DFT results

DFT-r2SCAN run on Ta2Co [I4/mcm] finished: e-ph resistivity at 300 K (I ∥ ab) = 47.55 uOhm cm, phonon-limited resistivity along the c axis at 300 K = 50.38 uOhm cm, λep = 0.534, electronic mean free path at T = 300 K = 2.784 nm